Simulation summary

When In5Pd2Y4 (space group P2/m) is calculated with r2SCAN, the number of 4d electrons per yttrium atom in filled states is 2.0, the Y 4d-band center vs. EF (occupied states) is -2.22 eV, the number of 4d electrons per palladium atom in filled states is 9.3, the Pd 4d-band center vs. EF (occupied states) is -3.55 eV, the number of 5s electrons per indium atom in filled states is 1.1 and the In 5s-band center vs. EF (occupied states) is -5.60 eV.

We ran r2SCAN+SOC on Cs3ReH8 (space group I-42m) and found that its r2SCAN+SOC band gap is 2.19 eV.

When RbH3Te (space group Pnnm) is calculated with HSE06, the calculated band gap Eg is 1.3 eV.

When PtO5P (space group C2/c) is calculated with r2SCAN, the shortest P–O bond length is 1.53 Å and the shortest Pt–O bond length is 1.92 Å.

We ran r2SCAN on Mo3Ti (space group Immm) and found that its elastic constant C11 is 400 GPa, its elastic constant C12 is 144 GPa, its elastic constant C13 is 136 GPa, its elastic constant C22 is 343 GPa, its elastic constant C23 is 206 GPa and its elastic constant C33 is 323 GPa.

We ran HSE06 on Bi2CoPdO6 (space group P21/c) and found that its calculated smallest valence-to-conduction band separation at the same k-point is 1.85 eV and its calculated Eg (with SOC) is 1.79 eV.

We ran r2SCAN on GaPt4Mg5 (space group P4/mmm) and found that its shortest Mg–Pt bond length is 2.69 Å and its shortest Mg–Ga bond length is 2.86 Å.

When Ba3Ta2S7 (space group I4/mmm) is calculated with r2SCAN+rVV10, the shortest Ta–S bond length is 2.40 Å and the shortest Ba–S bond length is 3.08 Å.